Computed values

Q: What does DFT-LDA give for B1-phase GaN with Be occupying 8.33% and Ti occupying 8.33% of cation sites (zero pressure, one Ga₄₀Be₄Ti₄N₄₈ SQS) (remark: the same calculation in r2SCAN+rVV10 missed its lab check)?
A: The ΔE relative to wurtzite is 720.8 meV per formula unit.

Task: estimate the DFT-LDA result for B1-phase AlN with Be occupying 8.33% and Ti occupying 8.33% of cation sites (zero pressure, one Al₄₀Be₄Ti₄N₄₈ SQS) (remark: the same calculation in r2SCAN+rVV10 missed its lab check).
Answer: ΔE relative to wurtzite 147.4 meV per formula unit

Task: estimate the DFT-LDA result for NaCl-type AlN with Nd substituting 4.17% of the cations (zero pressure, one Al₄₆Nd₂N₄₈ SQS) (remark: the same calculation in r2SCAN+rVV10 missed its lab check).
Answer: ΔE relative to wurtzite 287.1 meV per formula unit

Task: estimate the DFT (PBEsol) result for B1-phase AlN with Ca occupying 4.17% and Ge occupying 4.17% of cation sites (zero pressure, one Al₄₄Ca₂Ge₂N₄₈ SQS) (remark: the same calculation in r2SCAN+rVV10 missed its lab check).
Answer: ΔE relative to wurtzite 256.0 meV per formula unit

Q: What does r2SCAN meta-GGA give for layered hexagonal (held flat) GaN with Dy on 4.17% of the cation sites (stress-free, one quasi-random Ga46Dy2N48 cell) (remark: not checked against measurements)?
A: The ΔE relative to wurtzite is 462.7 meV per formula unit.

Q: What does DFT-LDA give for Sr/Si co-substituted GaN in the layered hexagonal phase, kept flat, with cation-site fractions of 8.33% and 8.33%, respectively (zero pressure, one Ga₄₀Sr₄Si₄N₄₈ SQS) (remark: not checked against measurements)?
A: The ΔE relative to wurtzite is 437.7 meV per formula unit.

Q: What does DFT-LDA give for zinc blende AlN with Sr on 8.33% of the cation sites and Sn on 8.33% of the cation sites (stress-free, one quasi-random Al40Sr4Sn4N48 cell) (remark: not checked against measurements)?
A: The ΔE relative to wurtzite is 28.5 meV per formula unit.

Q: What does HSE06 on r²SCAN+rVV10 geometries give for cubic zinc blende Zn₀.₆₇Mg₀.₃₃O with S replacing 8.33% of the anions (zero pressure, one Zn₃₂Mg₁₆O₄₄S₄ SQS) (remark: not checked against measurements)?
A: The ΔE relative to wurtzite is 30.4 meV per formula unit.

Q: What does DFT-LDA give for layered hexagonal (held flat) BeO with Zn on 25% of the cation sites (stress-free, one quasi-random Be36Zn12O48 cell) (remark: not checked against measurements)?
A: The ΔE relative to wurtzite is 290.3 meV per formula unit.

Task: estimate the DFT-LDA result for cubic zinc blende Zn₀.₆₇Mg₀.₃₃O with S replacing 2.08% of the anions (zero pressure, one Zn₃₂Mg₁₆O₄₇S SQS) (remark: not checked against measurements).
Answer: ΔE relative to wurtzite 22.4 meV per formula unit

Task: estimate the DFT (PBEsol) result for ZnO in the NaCl (B1) structure with 4.17% hafnium on the metal sites and compensating metal vacancies on 4.17% of them (zero pressure, one Zn₄₄Hf₂O₄₈ SQS) (remark: the same calculation in r2SCAN+rVV10 missed its lab check).
Answer: ΔE relative to wurtzite 139.3 meV per formula unit

Q: What does r²SCAN+rVV10 give for layered hexagonal (held flat) GaN with Ca on 4.17% of the cation sites and Ge on 4.17% of the cation sites (stress-free, one quasi-random Ga44Ca2Ge2N48 cell) (remark: not checked against measurements)?
A: The ΔE relative to wurtzite is 463.3 meV per formula unit.